cubic cesium tin(IV) iodide in Fm-3m, gap: HSE06, wavelength: 589, thickness: 500 by r²SCAN+rVV10 with independent particles and HSE06's gap -> ε$_∞$ (IPA) 4.81